compound, space group, system, functional, remark, result
post-reaction complex of the gas-phase protolysis NbF₅ + HI → NbF₄I + HF, -, spin-zero state, r2SCAN-D4//ωB97X-D3(BJ), not checked against measurements, relative enthalpy at 298 K (vs. separated reactants) 14.2 kJ mol⁻¹
InGaZnO₄ (amorphous), -, "In atom (neighbours O at 2.05, 2.10, 2.13, 2.18 and 2.28 Å; nearest metal Zn at 3.01 Å; 4.69 Å from the defect) at an O vacancy (charge +1; the missing O was bonded to 3 In and 1 Zn; nearest metals Zn at 1.8 Å, In at 2.2 Å, In at 2.4 Å, In at 2.5 Å and Zn at 3.0 Å)", LAK on r2SCAN geometries, not checked against measurements; a learned potential made the glass; the isotropic part lacks core polarization; this form is never the stable one in HSE06, isotropic ¹¹⁵In HFCC 51.2 MHz; ¹¹⁵In A-tensor principal value (smallest by absolute value) 49.4 MHz; intermediate-magnitude principal value of the ¹¹⁵In hyperfine tensor 49.7 MHz; ¹¹⁵In HFCC (largest-magnitude principal component) 54.5 MHz
gaseous YCl⁻, -, "doublet, anion of: yttrium monochloride", ωB97X-D3(BJ), -, stockholder (Hirshfeld) charge on Y -0.56 e; stockholder (Hirshfeld) charge on Cl -0.44 e; spin population (Hirshfeld) of the yttrium atom 0.98; spin population (Hirshfeld) of the chlorine atom 0.02
polar o-phase of HfO₂ (Pca2_1) with Si substituting 6.25% of the cations and 3.12% of the O sites left vacant without charge compensation, -, "unstressed, one Hf₃₀Si₂O₆₂ special quasi-random structure, single-domain, long axis labelled 1, positive 3 along the polarization relative to the fluorite parent phase", PBEsol, not checked against measurements, piezoelectric coefficient e33 -1.57 C/m2; piezoelectric coefficient e31 -1.21 C/m2; piezoelectric coefficient e32 -0.99 C/m2; piezoelectric coefficient e15 -0.18 C/m2; piezoelectric coefficient e24 0.86 C/m2
Rh, "Fm-3m, #225", O at an interstitial site, r2SCAN + defect scattering theory, -, dρ_0/dc (c → 0) 3.41 μΩ cm per at.%
gaseous SeH(NCO), -, name: hydrido(isocyanato)selenium, ωB97X-D3(BJ), -, zero-point energy correction 0.572 eV; lowest vibrational frequency in the harmonic approximation 74 1/cm; max. harmonic vib. freq. 2494 1/cm
TiSi₂, "Fddd, #70", "freestanding (001) thin film (t = 1.07 nm), cell axes a, b, c in order of increasing length, atomic layers: 5, temperature: 300 K, transport direction: [100]", r2SCAN, "not checked against measurements; magnetic here, unlike the bulk, perhaps spuriously; functionals differ widely on its moments", width-normalized ballistic conductance 5.91 G₀/nm; area-normalized ballistic conductance 0.430 ×10¹⁵ S/m²; conductance per unit cross section relative to bulk in the ballistic limit 0.642; conductivity relative to bulk at the same constant relaxation time 0.434; majority-spin fraction of the ballistic conductance 61 %
"Ru(0001), with a quarter layer of O in hcp hollows (2×2)", -, "C atom (bonded to 2 H, C and Ru; one of 2 alike) of intact adsorbed tricarbonyl(2,3-dimethylbutadiene)ruthenium, coverage 0.99 per nm²", RPBE ΔSCF on r2SCAN+rVV10 geometries, "not checked against measurements; at best metastable, as a reacted form is lower", "core-level C 1s binding-energy shift (relative to C bonded to 2 H, C and Ru in gaseous Ru(dmbd)(CO)3, after adding the adsorbate-free surface's work function) -0.99 eV"